Relaxed structures from a DFT study of Ga on Si's site near the interface of Si3N4 on the polar faces of Al0.25Ga0.75N

They can include metastable forms and reference structures, such as a clean host or a free molecule. Learned potentials proposed many of the starting structures, and made any amorphous part.

A periodic cell (Al20Ga55H21N146Si50), relaxed in r2SCAN:
292
Lattice="11.4786 0 0 -0.4415 11.4701 0 -0.3003 -0.2072 23.7841" pbc="T T T"
H 7.255 10.273 0.013
N 10.205 1.176 0.476
N 9.166 4.361 0.711
N 6.986 1.95 0.785
N 3.847 2.691 0.841
N 6.092 5.002 0.786
N -0.023 6.511 0.757
N 4.303 11.044 0.751
N 0.755 3.481 0.865
N 8.298 7.34 0.946
N 5.237 8.01 0.911
N 2.101 8.843 0.878
N 10.554 9.631 0.856
N 1.635 0.375 0.952
N 3.089 5.775 0.993
N 7.464 10.391 0.995
Ga 8.737 2.462 1.247
Al 9.251 10.931 1.305
Ga 6.532 0.244 1.417
Ga 3.359 0.859 1.427
Al 0.411 1.644 1.359
Ga 5.693 3.159 1.414
Ga 1.763 7.009 1.431
Ga 10.133 7.815 1.405
Al 0.835 10.14 1.421
Ga 2.575 4.062 1.479
Ga 10.934 4.791 1.485
Ga 7.841 5.54 1.473
Al 4.754 6.243 1.467
Ga 6.978 8.603 1.544
Ga 3.871 9.29 1.466
N 9.219 10.914 3.231
N 0.355 1.724 3.279
N 8.781 2.486 3.261
N 0.851 10.053 3.341
N 6.52 0.18 3.366
N 3.49 0.929 3.377
N 5.66 3.298 3.368
N 2.572 4.022 3.427
N 10.952 4.79 3.386
N 7.821 5.52 3.392
N 4.823 6.305 3.387
N 1.728 7.078 3.426
N 10.087 7.819 3.352
N 3.889 9.296 3.409
N 6.939 8.59 3.454
Ga 1.682 0.417 3.916
Ga 10.092 1.215 3.941
Ga 6.992 1.984 3.933
Al 3.038 5.8 3.937
Ga 10.539 9.631 3.942
Ga 3.901 2.724 3.992
Ga 0.804 3.478 3.994
Ga 9.187 4.25 3.983
Al 6.082 5.034 3.985
Ga -0.044 6.573 4.016
Ga 8.316 7.321 3.998
Al 5.205 8.06 4.011
Al 2.131 8.832 3.999
Ga 7.45 10.412 3.964
Ga 4.337 11.113 4.024
N 1.691 0.447 5.893
N 10.092 1.213 5.898
N 6.982 1.94 5.905
N 3.894 2.732 5.936
N 0.774 3.523 5.945
N 9.24 4.281 5.928
N 6.1 5.026 5.87
N 2.997 5.822 5.864
N 8.322 7.345 5.931
N 5.184 8.116 5.894
N 2.161 8.84 5.905
N 10.529 9.641 5.894
N 7.416 10.442 5.919
N -0.04 6.541 5.967
N 4.365 11.113 5.981
Al 6.541 0.198 6.527
Ga 8.754 2.48 6.518
Ga 5.666 3.243 6.535
Ga 2.569 4.033 6.528
Al 10.977 4.784 6.53
Ga 7.863 5.543 6.508
Ga 4.769 6.307 6.519
Al 1.717 7.08 6.488
Ga 10.105 7.861 6.532
Ga 6.967 8.633 6.503
Al 3.888 9.353 6.52
Ga 0.828 10.133 6.544
Ga 9.202 10.904 6.541
Ga 3.45 0.947 6.558
Ga 0.381 1.718 6.56
N 6.532 0.212 8.434
N 10.987 4.783 8.427
N 7.819 5.55 8.443
N 1.724 7.091 8.379
N 6.938 8.625 8.448
N 3.921 9.326 8.412
N 3.42 0.997 8.523
N 0.412 1.694 8.531
N 8.751 2.496 8.46
N 5.629 3.28 8.495
N 2.61 4 8.491
N 4.825 6.313 8.479
N 10.098 7.908 8.475
N 0.843 10.19 8.519
N 9.203 10.913 8.493
Ga 9.192 4.308 9.024
Ga -0.043 6.601 9.014
Ga 8.306 7.359 9.009
Al 5.219 8.088 9.024
Ga 10.083 1.232 9.105
Ga 6.976 1.994 9.09
Al 3.898 2.751 9.098
Ga 0.839 3.511 9.126
Al 6.1 5.03 9.051
Ga 3.019 5.812 9.081
Ga 2.15 8.855 9.095
Ga 7.422 10.405 9.08
Ga 4.305 11.133 9.057
Al 1.716 0.453 9.16
Ga 10.554 9.693 9.173
N 9.187 4.322 10.947
N 6.12 5.01 10.948
N -0.023 6.653 10.938
N 8.331 7.391 10.919
N 5.209 8.093 10.913
N 10.064 1.306 11.048
N 3.904 2.768 10.998
N 2.962 5.851 11.03
N 7.426 10.418 11.045
N 4.26 11.058 11
N 1.686 0.469 11.084
N 7.035 1.989 11.066
N 0.816 3.502 11.129
N 2.179 8.817 11.062
N 10.553 9.766 11.189
Ga 10.963 4.875 11.503
Ga 6.46 0.176 11.579
Al 0.347 1.716 11.642
Al 8.783 2.589 11.57
Ga 5.666 3.239 11.626
Ga 7.855 5.629 11.572
Ga 4.777 6.284 11.552
Al 1.666 7.085 11.649
Ga 10.088 7.915 11.575
Ga 6.976 8.606 11.561
Al 3.926 9.279 11.582
Ga 3.474 0.976 11.705
Ga 9.13 11.036 11.74
Ga 2.606 4.064 11.758
Ga 0.935 10.133 11.827
H 0.211 1.515 13.22
H 3.733 1.145 13.284
N 6.092 0.029 13.414
N 8.941 2.969 13.377
N 10.785 5.229 13.424
N 8.064 5.79 13.49
N 4.995 6.138 13.459
N 1.387 7.199 13.518
N 9.975 7.85 13.47
N 6.97 8.303 13.46
N 4.057 8.728 13.538
N 2.966 4.282 13.63
N 5.582 3.175 13.737
N 9.028 0.024 13.779
H -0.022 4.568 13.85
N 1.563 9.895 13.76
H 6.558 3.425 13.938
Si 9.145 4.591 13.919
H 4.269 9.668 13.915
Si 8.39 7.431 13.997
Si 5.479 7.643 14.043
Si -0.226 6.872 14.064
Si 4.555 4.683 14.212
H 0.41 2.683 14.255
Si 2.365 8.411 14.26
H 9.33 11.005 14.337
Si 5.612 1.373 14.435
Si 8.839 1.742 14.547
Si 6.969 11.204 14.456
N 0.533 3.419 14.966
Si 0.883 10.702 15.032
N 7.265 1.402 15.132
Si 2.168 3.898 15.071
N 1.525 0.898 15.331
N 10.668 10.71 15.492
N 9.197 4.352 15.591
N 3.391 2.792 15.706
N 8.467 7.853 15.715
N 4.676 0.522 15.768
N 10.08 1.866 15.762
N -0.399 6.796 15.801
N 5.678 7.667 15.779
N 6.625 10.198 15.766
Si 10.602 3.479 16.01
N 4.71 4.905 15.966
N 2.788 8.167 15.955
Si -0.097 0.864 16.12
Si 3.02 1.234 16.138
H 9.037 5.152 16.189
N 1.951 5.27 16.157
Si 7.05 8.608 16.294
Si 9.835 7.603 16.728
Si 4.329 8.015 16.693
N 1.299 10.161 16.663
Si 5.34 10.939 16.746
Si 4.554 3.393 16.849
H 6.46 2.145 16.913
Si 0.483 5.731 16.886
Si 3.398 5.402 17.02
Si -0.35 10.25 17.109
Si 2.565 9.383 17.327
N 4.298 9.659 17.311
N -0.375 4.219 17.441
N 5.728 2.422 17.575
H 6.937 6.076 17.732
N -0.131 0.355 17.832
N 2.568 1.429 17.78
N 10.37 8.933 17.758
N 6.911 0.168 18.012
N 9.524 6.469 17.962
N 3.756 6.811 17.992
N 7.132 8.801 17.999
N 3.5 4.06 18.059
H 2.005 0.697 18.188
N 0.737 6.74 18.266
H 8.851 2.207 18.504
Si 8.062 6.027 18.69
Si 7.427 10.398 18.723
Si 2.692 2.787 18.823
Si 10.168 3.934 18.94
Si 5.953 1.316 18.994
N 9.734 2.251 19.01
Si 2.185 7.22 18.994
N 2.219 8.949 19.006
N 8.454 4.46 19.243
Si 10.752 6.591 19.212
Si 10.417 0.707 19.286
N 9.038 10.683 19.342
Si 10.19 9.306 19.479
Si 6.603 8.147 19.573
N 5.04 -0.037 19.78
Si 4.378 6.261 19.834
N 3.903 2.302 19.926
N 1.376 3.119 19.901
N -0.422 5.069 19.918
N 5.489 4.91 20.027
N 2.616 5.984 20.148
N 7.621 6.913 20.115
N 4.99 7.907 20.096
N 6.474 2.493 20.222
N 10.063 7.784 20.198
N 6.696 9.783 20.162
Si 7.203 4.045 20.323
N 0.055 9.929 20.345
N 2.187 0.337 20.353
Si 1.778 10.039 20.371
Si 3.818 0.741 20.631
Si 4.963 3.358 20.618
Si 1.185 4.79 20.58
Si 4.859 9.786 20.634
Si 1.179 1.625 20.926
H -0.285 10.73 20.892
N 11.042 0.95 21.003
Si 8.827 7.396 21.353
N 3.213 9.891 21.444
Si 7.33 10.119 21.769
H 0.101 8.415 21.857
N 8.407 0.312 21.988
N 7.374 4.31 22.058
N 0.647 7.622 22.159
N 8.298 8.79 22.153
N 5.582 10.165 22.244
N 4.107 0.942 22.314
H 7.597 0.858 22.306
N 4.539 3.642 22.26
N 0.782 4.897 22.274
N 9.551 6.029 22.293
Si 9.848 1.268 22.382
N 1.702 2.316 22.421
N 10.14 3.048 22.389
H 5.499 6.122 22.412
Si 8.983 4.408 22.729
Si -0.182 6.325 22.731
Si 5.794 4.731 22.826
Si 4.079 10.818 22.788
Si 3.447 2.404 22.906
Si 0.399 3.382 22.925
H 1.71 8.484 23.632
H 10.233 9.354 23.617
H 7.976 7.254 23.715
H 4.964 7.844 23.673

A periodic cell (Al40Ga111H42N292Si99, charge -1), relaxed in HSE06:
584
Lattice="11.0371 11.4701 0 -11.9201 11.4701 0 -0.3003 -0.2072 23.7841" pbc="T T T"
H -4.197 10.295 0.018
H 7.285 10.277 0.018
N -1.71 12.653 0.471
N 9.766 12.661 0.488
N -0.388 18.09 0.54
N -2.33 4.361 0.711
N 4.299 11.044 0.746
N -2.715 15.867 0.698
N -0.044 6.494 0.814
N -7.162 11.067 0.768
N -4.922 13.446 0.82
N 6.543 13.421 0.809
N 3.4 14.165 0.823
N 0.33 14.974 0.836
N -5.816 16.485 0.769
N 5.648 16.48 0.77
N 1.688 20.359 0.849
N -1.352 21.138 0.83
N 0.746 3.498 0.87
N -6.234 8.029 0.92
N 5.246 8.017 0.914
N 2.097 8.85 0.933
N -0.917 9.638 0.896
N -8.081 14.172 0.858
N -3.608 18.827 0.924
N 3.086 5.786 1.022
N -3.175 7.353 0.959
N -4.007 10.405 1.003
N 7.471 10.398 1.003
N -10.274 11.871 0.963
N 1.191 11.852 0.987
N 2.665 17.262 0.972
Ga -3.163 13.948 1.241
Al -2.214 10.933 1.304
Al 9.251 10.957 1.314
Ga 8.291 13.941 1.252
Ga -1.773 19.315 1.334
Al 0.413 1.663 1.361
Ga -1.341 7.829 1.43
Ga -5.37 11.734 1.422
Ga 6.083 11.712 1.41
Ga -8.549 12.348 1.443
Ga 2.922 12.335 1.422
Al -0.029 13.126 1.36
Ga 5.248 14.642 1.397
Ga -6.229 14.652 1.413
Ga -0.941 16.327 1.403
Ga -4.071 17.026 1.449
Ga 1.356 18.51 1.379
Al 0.401 21.646 1.425
Ga 2.565 4.072 1.488
Ga -0.566 4.782 1.501
Ga -3.645 5.552 1.464
Al 4.758 6.249 1.465
Ga 1.751 7.017 1.451
Ga -4.487 8.617 1.55
Ga 6.984 8.611 1.545
Ga -7.571 9.322 1.494
Ga 3.868 9.292 1.467
Al 0.834 10.145 1.461
Ga 2.151 15.544 1.456
Al 4.329 17.725 1.456
N -2.256 10.926 3.237
N 9.225 10.92 3.235
N 0.359 1.731 3.285
N -0.086 13.22 3.277
N -3.124 13.976 3.256
N 8.34 13.96 3.268
N -0.948 16.307 3.315
N -1.816 19.298 3.296
N 0.419 21.53 3.333
N 2.569 4.028 3.436
N -0.534 4.79 3.403
N -3.659 5.529 3.391
N 4.83 6.312 3.388
N 1.725 7.081 3.448
N -1.394 7.826 3.379
N -7.581 9.311 3.421
N 3.895 9.303 3.415
N 0.853 10.068 3.377
N -5.393 11.665 3.374
N 6.079 11.653 3.365
N -8.424 12.409 3.392
N 3.055 12.411 3.376
N -6.257 14.782 3.37
N 5.218 14.777 3.358
N 2.137 15.511 3.405
N -4.089 17.004 3.372
N 4.385 17.788 3.38
N 1.294 18.572 3.375
N -4.536 8.603 3.461
N 6.948 8.596 3.454
Al 3.042 5.806 3.936
Ga -10.232 11.9 3.92
Ga 1.245 11.906 3.911
Ga -1.823 12.698 3.938
Ga 9.654 12.694 3.944
Ga -4.918 13.472 3.926
Ga 6.548 13.459 3.922
Al 2.601 17.287 3.917
Ga -1.375 21.105 3.929
Ga 0.802 3.487 4.002
Ga -2.299 4.255 3.989
Ga -0.047 6.575 4.027
Ga -3.165 7.326 4.005
Al -6.266 8.069 4.017
Al 5.211 8.067 4.011
Al 2.136 8.837 4.005
Ga -0.94 9.64 3.953
Ga -4.024 10.425 3.97
Ga 7.449 10.42 3.963
Ga -7.13 11.13 4.037
Ga 4.338 11.119 4.024
Ga -8.015 14.208 3.999
Ga 3.462 14.208 3.983
Ga 0.365 14.979 3.966
Ga -2.711 15.744 3.951
Al -5.828 16.515 3.982
Al 5.641 16.51 3.98
Ga -0.472 18.068 3.994
Ga -3.589 18.8 3.978
Al 1.699 20.313 3.998
N 2.553 17.305 5.848
N -1.384 1.214 5.9
N -2.243 4.282 5.934
N 3.004 5.823 5.866
N -3.16 7.349 5.939
N -6.293 8.121 5.898
N 5.192 8.118 5.894
N -9.316 8.843 5.901
N 2.164 8.844 5.911
N -0.952 9.648 5.904
N -4.061 10.448 5.925
N 7.42 10.445 5.918
N -10.225 11.917 5.897
N 1.25 11.93 5.891
N -1.827 12.692 5.895
N -4.932 13.42 5.903
N 6.539 13.415 5.9
N -8.022 14.205 5.942
N 3.45 14.213 5.927
N 0.332 15.01 5.921
N -2.668 15.764 5.904
N -5.809 16.502 5.867
N 5.656 16.502 5.866
N -0.474 18.023 5.945
N -3.585 18.821 5.915
N -1.386 21.111 5.883
N 0.776 3.523 5.952
N -0.041 6.541 5.977
N -7.11 11.119 5.99
N 4.365 11.12 5.98
Ga 2.572 4.036 6.532
Al -0.503 4.783 6.534
Ga -3.618 5.546 6.509
Ga 4.775 6.309 6.515
Al 1.721 7.081 6.485
Ga -1.375 7.866 6.535
Ga -4.512 8.641 6.51
Ga 6.973 8.635 6.499
Al -7.588 9.357 6.526
Al 3.893 9.356 6.517
Ga -10.649 10.135 6.548
Ga 0.829 10.143 6.538
Ga -2.276 10.914 6.546
Ga 9.207 10.904 6.541
Al -5.374 11.677 6.533
Al 6.101 11.671 6.524
Ga 8.311 13.949 6.518
Ga -3.16 13.963 6.511
Ga -6.249 14.719 6.536
Ga 5.221 14.717 6.529
Ga 2.126 15.514 6.517
Al -0.938 16.266 6.523
Ga -4.046 17.02 6.5
Ga 4.326 17.782 6.515
Al 1.279 18.556 6.49
Ga -1.809 19.336 6.533
Ga 0.383 1.718 6.566
Ga -8.467 12.422 6.568
Ga 3.009 12.427 6.553
Ga -0.06 13.203 6.55
N -0.492 4.777 8.429
N -3.662 5.547 8.441
N 1.725 7.088 8.377
N 6.944 8.622 8.444
N -7.563 9.327 8.417
N 3.924 9.326 8.407
N -5.39 11.687 8.44
N 6.093 11.681 8.43
N -0.934 16.261 8.419
N -4.097 17.022 8.437
N 1.28 18.563 8.381
N 0.414 1.688 8.534
N -2.727 2.49 8.458
N 2.611 3.999 8.492
N -6.659 6.313 8.476
N 4.826 6.31 8.475
N -1.384 7.909 8.476
N -4.544 8.629 8.453
N -10.637 10.183 8.521
N 0.84 10.194 8.511
N -2.28 10.92 8.496
N 9.208 10.906 8.493
N -8.5 12.464 8.53
N 2.978 12.472 8.515
N -0.034 13.175 8.521
N -3.17 13.974 8.455
N -6.29 14.751 8.495
N 5.184 14.75 8.489
N 2.165 15.477 8.48
N -1.819 19.377 8.476
Ga -2.288 4.302 9.022
Ga -0.045 6.598 9.005
Ga -3.176 7.357 9.007
Al -6.264 8.087 9.029
Al 5.222 8.085 9.019
Ga 4.306 11.134 9.047
Ga -2.726 15.78 9.028
Ga -0.484 18.072 9.026
Ga -3.611 18.829 9.016
Ga -1.395 1.226 9.105
Ga 0.842 3.505 9.128
Al -5.381 5.029 9.05
Ga 3.02 5.81 9.082
Ga -9.329 8.852 9.111
Ga 2.149 8.857 9.082
Ga -4.061 10.41 9.089
Ga 7.423 10.403 9.079
Ga -7.171 11.13 9.07
Al 1.269 11.929 9.148
Ga -1.84 12.709 9.105
Ga -4.944 13.468 9.096
Ga 6.533 13.465 9.085
Al -8.022 14.221 9.105
Al 3.45 14.227 9.096
Ga 0.396 14.988 9.125
Al -5.818 16.5 9.054
Ga 2.574 17.283 9.089
Ga -0.928 9.697 9.171
Al -10.204 11.915 9.168
Ga -1.364 21.158 9.191
N -2.291 4.312 10.943
N -5.359 5.002 10.943
N -0.029 6.643 10.926
N -3.152 7.381 10.912
N -6.276 8.086 10.915
N 5.209 8.084 10.905
N -3.586 18.857 10.926
N -1.413 1.292 11.045
N 2.96 5.844 11.029
N 2.171 8.818 11.043
N 7.426 10.411 11.042
N -7.217 11.046 11.012
N 4.26 11.055 10.986
N -1.863 12.776 11.048
N -8.015 14.23 11.002
N 3.454 14.242 10.995
N -2.732 15.791 10.951
N -5.802 16.474 10.95
N 2.515 17.318 11.036
N -0.467 18.118 10.951
N 0.82 3.49 11.126
N -9.307 8.806 11.08
N -4.061 10.417 11.053
N -10.236 11.917 11.088
N 1.234 11.94 11.063
N -4.889 13.455 11.069
N 6.591 13.455 11.054
N 0.37 14.978 11.122
N -0.937 9.765 11.182
N -1.366 21.224 11.21
Ga -0.513 4.862 11.498
Ga -0.961 16.343 11.526
Al 0.35 1.702 11.639
Al -2.694 2.578 11.563
Ga -3.623 5.62 11.571
Ga -6.703 6.275 11.555
Ga 4.773 6.277 11.558
Al 1.659 7.084 11.632
Ga -1.395 7.908 11.565
Ga -4.505 8.597 11.558
Ga 6.972 8.599 11.563
Al -7.559 9.264 11.603
Al 3.921 9.273 11.562
Ga -5.465 11.644 11.606
Ga 6.018 11.642 11.571
Al -0.097 13.19 11.633
Al -3.142 14.059 11.579
Ga -6.257 14.703 11.638
Ga 5.22 14.703 11.619
Ga -4.068 17.096 11.578
Ga -1.832 19.374 11.608
Ga -2.358 11.037 11.746
Ga 9.13 11.027 11.748
Ga -8.451 12.436 11.711
Ga 3.023 12.44 11.689
Al 1.219 18.545 11.681
Ga 2.607 4.057 11.768
Ga 0.923 10.136 11.81
Ga 2.155 15.534 11.777
Ga -10.539 10.118 11.87
H 0.236 1.478 13.216
H -0.222 13.002 13.211
H -8.238 12.597 13.292
H 3.249 12.594 13.267
N -2.517 2.944 13.366
N -0.679 5.203 13.417
N -6.472 6.111 13.45
N -4.508 8.276 13.441
N -5.837 11.524 13.442
N 5.66 11.513 13.403
N -2.998 14.441 13.384
N -1.145 16.692 13.449
N -3.4 5.766 13.485
N 4.986 6.124 13.463
N 1.37 7.209 13.489
N -1.51 7.828 13.451
N 6.955 8.29 13.458
N 4.042 8.729 13.504
N -3.866 17.253 13.492
N -1.953 19.299 13.502
N 2.969 4.259 13.64
N -7.426 8.691 13.554
N 0.931 18.641 13.555
N 1.524 9.911 13.728
N 5.128 14.625 13.724
N 2.496 15.774 13.652
H -0.011 4.547 13.848
N -9.897 9.844 13.817
N -2.915 11.507 13.8
N 8.594 11.474 13.786
N -6.344 14.632 13.752
Si -2.317 4.567 13.908
H -7.222 9.624 13.945
H 4.259 9.661 13.891
H 6.096 14.893 13.932
H -0.48 16.031 13.879
Si -2.785 16.06 13.929
Si -0.231 6.857 14.044
Si -3.092 7.413 13.989
Si -5.994 7.619 14.04
Si 5.457 7.638 14.038
H -5.369 14.878 13.953
Si -3.548 18.89 14.012
Si -0.677 18.329 14.123
Si 2.338 8.435 14.22
Si -7.369 16.139 14.232
Si 4.097 16.137 14.213
H 0.434 2.633 14.267
H 9.329 10.982 14.344
H -0.007 14.171 14.304
Si 1.938 19.824 14.319
H -2.167 11.025 14.358
Si 5.189 12.85 14.432
Si -4.528 11.218 14.495
Si 6.967 11.203 14.454
Si -6.312 12.848 14.486
Si 8.418 13.196 14.549
Si -3.09 13.224 14.567
N 0.552 3.373 14.968
Si 0.853 10.706 15.016
N 0.095 14.915 15.003
Si 2.179 3.874 15.086
Si -10.554 10.621 15.12
N 6.837 12.867 15.124
Si 1.72 15.415 15.122
N -4.66 12.881 15.169
N 1.063 12.37 15.319
N -10.365 12.293 15.397
N -0.838 10.726 15.481
N -1.222 22.134 15.531
N -2.27 4.306 15.573
N -2.733 15.828 15.599
N -5.783 7.666 15.75
N -3.011 7.863 15.695
N 4.232 12.01 15.735
N -8.517 14.241 15.725
N 2.92 14.262 15.7
N -3.489 19.315 15.723
N -1.371 1.825 15.755
N -0.419 6.769 15.771
N 5.638 7.674 15.769
N -4.886 10.189 15.782
N 6.604 10.198 15.754
N -7.253 11.966 15.805
N -1.836 13.36 15.763
N 2.749 8.223 15.889
N 4.256 16.34 15.941
N -0.849 18.274 15.875
Si -0.862 3.442 16.001
N -8.663 8.058 16.007
Si -1.319 14.977 16.026
N -7.218 16.356 15.982
Si -0.075 0.817 16.139
Si -0.547 12.342 16.12
Si 2.571 12.699 16.107
H -2.435 5.092 16.184
N 1.943 5.24 16.157
Si -8.885 12.688 16.187
H -2.905 16.618 16.204
Si -4.434 8.599 16.287
Si 7.011 8.61 16.293
N 1.499 16.756 16.257
N 1.263 10.168 16.641
Si -1.649 7.589 16.702
Si -7.096 7.942 16.746
Si 4.267 8.019 16.658
Si 5.316 10.942 16.73
N -10.179 10.033 16.756
Si -6.196 10.873 16.785
Si 4.094 14.848 16.832
Si -2.141 19.059 16.766
Si 0.467 5.715 16.865
H 5.995 13.586 16.905
Si -7.375 14.857 16.888
Si 3.389 5.409 17.032
H -5.498 13.569 16.959
Si 0.045 17.247 17.013
Si -0.379 10.249 17.093
Si 2.994 16.891 17.058
Si -0.795 21.678 17.152
Si 2.533 9.387 17.298
N 4.259 9.673 17.268
N -0.394 4.209 17.426
N -7.225 9.584 17.378
Si -8.956 9.171 17.455
N -0.853 15.707 17.472
N -6.223 13.858 17.621
N 5.262 13.872 17.556
H -4.576 6.093 17.715
N -1.128 8.922 17.734
N -0.593 11.818 17.827
N -9.365 12.92 17.813
N 2.149 12.855 17.758
H -5.121 17.5 17.753
N -1.621 20.399 17.789
N -0.117 0.332 17.857
N -1.987 6.457 17.929
N 3.661 6.862 17.898
N -4.373 8.776 18
N 7.111 8.826 17.994
N -5.059 11.589 18.029
N 6.445 11.647 17.992
N -2.534 17.911 17.969
N 3.616 18.194 17.954
N 3.501 4.074 18.089
N 3.061 15.501 18.058
N 0.695 6.747 18.218
H 1.588 12.124 18.166
H -9.933 12.189 18.213
N 0.165 18.241 18.444
H -3.132 13.618 18.53
H -2.691 2.2 18.593
Si -3.45 6.036 18.666
Si -4.079 10.363 18.725
Si 7.414 10.424 18.708
Si -3.994 17.448 18.704
Si 2.253 14.214 18.792
Si -1.36 3.943 18.908
Si 2.185 7.19 18.929
Si -9.233 14.278 18.856
Si -1.822 15.363 18.927
N -1.759 2.257 18.99
N 2.193 8.94 18.97
Si -5.998 12.725 19.021
Si 5.492 12.794 18.985
N -2.235 13.68 19.002
N -3.072 4.46 19.207
Si -0.755 6.573 19.161
N -9.357 8.862 19.192
N -3.521 15.89 19.241
Si -1.345 17.998 19.238
Si -1.065 0.721 19.286
N -2.456 10.649 19.327
N 9.023 10.718 19.343
Si -1.525 12.145 19.282
Si -1.294 9.281 19.454
Si -1.796 20.792 19.493
Si -4.922 8.134 19.584
Si 6.557 8.203 19.565
Si 3.858 17.765 19.67
N -6.943 11.383 19.8
N 4.592 11.447 19.774
N 0.887 14.509 19.829
Si 1.173 18.75 19.793
N 1.354 3.133 19.916
N -0.485 5.063 19.897
N -0.954 16.465 19.94
N -8.034 13.751 19.955
N 3.414 13.774 19.954
N 5.009 16.401 20.025
Ga 4.389 6.232 20.086
N -3.87 6.914 20.103
N -6.537 7.927 20.122
N 4.962 8.073 20.099
N -6.327 16.217 20.1
N 2.14 17.349 20.127
N -4.417 18.369 20.12
N 2.411 6.008 20.162
N -1.406 7.755 20.189
N -4.812 9.771 20.166
N 6.722 9.837 20.158
N 5.994 13.987 20.198
N -2.006 19.267 20.18
Si -4.339 4.087 20.292
N 0.062 9.897 20.312
Si 1.783 10.036 20.323
N 1.738 11.791 20.317
N -5.423 13.825 20.284
Si -4.737 15.424 20.34
Si -9.749 10.09 20.429
N -9.78 11.826 20.379
N -0.452 21.382 20.443
Si 0.716 16.136 20.476
Si 1.118 4.82 20.564
Si -6.667 9.742 20.648
Si 4.846 9.8 20.622
Si 3.364 12.201 20.631
Si 4.484 14.852 20.599
Si -8.138 12.196 20.651
Si -6.92 14.726 20.672
Si 1.152 1.666 20.938
H -0.294 10.635 20.925
Si 0.723 13.052 20.895
N -0.455 0.968 21.014
N -0.894 12.391 20.998
H -0.804 22.204 20.951
Si -2.664 7.391 21.347
Si -3.212 18.868 21.333
N 3.193 9.917 21.433
N 0.27 18.839 21.41
H -0.278 19.697 21.364
N -8.322 9.899 21.515
H 0.223 8.284 21.639
Si -4.173 10.096 21.763
Si 7.3 10.135 21.769
N -4.13 4.313 22.04
N -3.514 11.753 21.99
N 7.967 11.782 22.026
H -4.333 12.348 22.138
N -4.514 15.723 22.078
N -3.223 8.766 22.151
N 8.224 8.771 22.185
N -5.923 10.154 22.248
N 5.568 10.192 22.238
N 0.357 16.296 22.191
N -2.359 17.501 22.22
N 0.708 4.947 22.27
N -1.971 6.023 22.31
H 7.158 12.326 22.343
N -7.848 12.412 22.333
N 3.647 12.408 22.314
N -7.373 15.076 22.296
N 4.08 15.111 22.256
Si -1.638 1.281 22.39
N 1.681 2.354 22.435
N -1.358 3.052 22.405
H -6.01 6.134 22.407
H 5.516 6.096 22.387
Si -2.077 12.71 22.375
N 1.251 13.755 22.388
N -1.775 14.494 22.388
N 0.345 7.855 22.538
Si -0.591 17.705 22.498
Si -2.527 4.405 22.72
Si -2.917 15.861 22.714
Si -0.267 6.364 22.802
Si -7.407 10.828 22.801
Si 4.061 10.818 22.775
Si -6.104 16.169 22.8
Si 5.332 16.212 22.797
Si 0.371 3.423 22.927
Si -8.497 13.878 22.924
Si 3.001 13.873 22.884
Si -0.044 14.807 22.894
H 1.454 20.141 23.613
H -1.706 20.914 23.592
H -3.48 7.279 23.729
H -6.499 7.87 23.685
H 4.974 7.855 23.68
H 1.576 8.504 23.692
H -1.103 9.284 23.667
H -3.962 18.777 23.699
